Calculated properties

Crystal	Space group	System	Functional	Result
chalcopyrite CuAlS2	I-42d	-2% uniaxial strain along [001]	DFT (LDA)	elastic strain energy 1.344 meV per atom; uniaxial stress σ (positive in tension) -1.194 GPa
CSi11	Pm	(001) biaxial strain, ε = +0.5%	Tersoff (force field)	elastic strain energy 0.584 meV per atom; average in-plane stress (σxx + σyy)/2 (tensile > 0) 1.079 GPa
SnTi2	P63/mmc	+1% (0001) biaxial strain, out-of-plane dimension fixed	DFT-PBEsol	elastic strain energy 3.214 meV per atom; average in-plane stress (σxx + σyy)/2 (tensile > 0) 3.172 GPa
HfZrO4	P-4m2	+2.4% uniaxial strain along [001]	DFT-PBEsol	elastic strain energy 5.265 meV per atom; uniaxial stress σ (positive in tension) 6.649 GPa